Calculated properties

crystal & symmetry & case & method & remark & result \\
\hline
Cu2In3TlCl4Br4 & #38 & - & DFT (PBEsol) & - & density of states within about 0.4 eV of the Fermi level 0.455 states/eV per atom \\
rocksalt indium(II) telluride & - & substitutional Si on the In site (Si_In), site fraction 1/16 & DFT-LDA & - & density of states within about 0.4 eV of the Fermi level 0.442 states/eV per atom \\
VNb2Ta2N5 & #187 & neutral Nb-site vacancy (v_Nb), periodic cell with 40 atoms & SOGGA & - & density of states within about 0.4 eV of the Fermi level 0.246 states/eV per atom \\
MoTaN & #129 & - & r2SCAN meta-GGA & - & density of states within about 0.4 eV of the Fermi level 0.228 states/eV per atom \\
Nb3Ir & Pm-3n & - & r2SCAN+rVV10 & - & density of states within about 0.4 eV of the Fermi level 0.686 states/eV per atom \\
GaAlIn4As2Sb4 & #21 & - & DFT (PBEsol) & - & density of states within about 0.4 eV of the Fermi level 0.416 states/eV per atom \\
TiZrHf4N6 & #2 & - & GAM & - & density of states within about 0.4 eV of the Fermi level 0.348 states/eV per atom \\
2H-niobium(IV) sulfide & #194 & substitutional Sc on the Nb site (Sc_Nb), 12.5% Sc doping & GFN1-xTB (tight binding) & doubtful: it relaxed to a cell whose proportions differ from the given one's by over 8% & density of states within about 0.4 eV of the Fermi level 0.960 states/eV per atom \\
Pt4Ca3Si2 & #12 & substitutional Ga on the Si site (Ga_Si), site fraction 1/6 & DFT (PBEsol) & - & density of states within about 0.4 eV of the Fermi level 0.475 states/eV per atom \\
Ag2F5 & #2 & substitutional Hg on the Ag site (Hg_Ag) (site 3 of 4), site fraction 1/8 & HSE06 hybrid DFT & - & density of states within about 0.4 eV of the Fermi level 0.100 states/eV per atom \\
D022 NbAl3 & I4/mmm & Ru substituting for Nb, 1 in 9 & r2SCAN meta-GGA & - & density of states within about 0.4 eV of the Fermi level 0.198 states/eV per atom \\
W2NbTaS8 & #156 & neutral W-site vacancy (V_W) (site 2 of 2), periodic cell with 36 atoms & HISS & - & density of states within about 0.4 eV of the Fermi level 0.298 states/eV per atom \\
Al3Co2 & #139 & - & rMS-RPBEl & - & density of states within about 0.4 eV of the Fermi level 0.271 states/eV per atom; spin polarisation near the Fermi level 52.86 %; largest spin moment on one atom 0.696 μB \\
LaMg3Ca2 & #123 & neutral Ca-site vacancy (V_Ca), periodic cell with 72 atoms & DFT (PBEsol) & - & density of states within about 0.4 eV of the Fermi level 0.961 states/eV per atom \\
Pb3Zr5 & #193 & substitutional Hf on the Zr site (Hf_Zr) (8-fold site), 5% Hf doping & BEEF-vdW & - & density of states within about 0.4 eV of the Fermi level 0.730 states/eV per atom \\
MoSc3N4 & #13 & - & DFT-LDA & - & density of states within about 0.4 eV of the Fermi level 0.202 states/eV per atom \\
Al5GaLa2 & #38 & substitutional Si on the Ga site (Si_Ga), site fraction 1/4 & DFT (PBEsol) & - & density of states within about 0.4 eV of the Fermi level 0.335 states/eV per atom \\
MoNbBa2O6 & #225 & substitutional Ga on the Mo site (Ga_Mo), site fraction 1/4 & r2SCAN+rVV10 & - & density of states within about 0.4 eV of the Fermi level 0.100 states/eV per atom; spin polarisation near the Fermi level 30.36 %; net spin moment of the cell 8.667 μB; largest spin moment on one atom 1.643 μB \\
Zn4Pd4La3 & #12 & - & BLYP & - & density of states within about 0.4 eV of the Fermi level 0.552 states/eV per atom \\
fcc copper & - & substitutional Sb impurity (Sb_Cu), site fraction 1/27 & DFT (PBEsol) & doubtful & density of states within about 0.4 eV of the Fermi level 0.325 states/eV per atom \\
MoTa2Si2C5 & #156 & substitutional B on the Si site (B_Si) (site 1 of 2), site fraction 1/8 & r2SCAN-L & - & density of states within about 0.4 eV of the Fermi level 0.431 states/eV per atom \\
Rh5PtNb2 & #123 & dopants on mutually distant sites & rev-vdW-DF2 & doubtful: the average over energy may be far from the value at the Fermi level itself, and can even change the other way & density of states within about 0.4 eV of the Fermi level 0.602 states/eV per atom \\
In2Ti4C & #141 & substitutional Nb on the Ti site (Nb_Ti) (13-fold site), site fraction 1/16 & DFT (PBEsol) & - & density of states within about 0.4 eV of the Fermi level 0.739 states/eV per atom \\
Ga4InZn3Ca2 & #115 & - & r2SCAN meta-GGA & - & density of states within about 0.4 eV of the Fermi level 0.288 states/eV per atom \\
Al2CrHf3C2 & #156 & - & DFT (PBEsol) & - & density of states within about 0.4 eV of the Fermi level 0.478 states/eV per atom; largest spin moment on one atom 0.000 μB; spin polarisation near the Fermi level 14.20 % \\
Pt6CrNb & #123 & - & DFT (PBEsol) & - & density of states within about 0.4 eV of the Fermi level 0.792 states/eV per atom; spin polarisation near the Fermi level 55.06 %; largest spin moment on one atom 3.210 μB \\
vanadium(IV) oxide(R) & - & substitutional P on the vanadium site (P_V), site fraction 1/8 & PBEsol+U & - & density of states within about 0.4 eV of the Fermi level 0.274 states/eV per atom; spin polarisation near the Fermi level 100 %; net spin moment of the cell 8 μB; largest spin moment on one atom 1.345 μB \\
Sn3AgPd12 & #123 & substitutional In on the Sn site (In_Sn) (site 1 of 2), site fraction 1/6 & r2SCAN+SOC & - & density of states within about 0.4 eV of the Fermi level 0.674 states/eV per atom \\
In2Ni2Na & #2 & - & r2SCAN+rVV10 & - & density of states within about 0.4 eV of the Fermi level 0.565 states/eV per atom \\
Y5S7 & #12 & neutral S-site vacancy (V_S) (site 4 of 4), periodic cell with 36 atoms & TASK & - & density of states within about 0.4 eV of the Fermi level 0.142 states/eV per atom \\
gamma-MoC & P-6m2 & Mg substituting for Mo, 1 in 18 & r2SCAN meta-GGA & - & density of states within about 0.4 eV of the Fermi level 0.304 states/eV per atom \\
Ta3Mo2 & I4/mmm & Pb substituting for Mo, 1 in 10 & OFR2 & - & density of states within about 0.4 eV of the Fermi level 0.722 states/eV per atom \\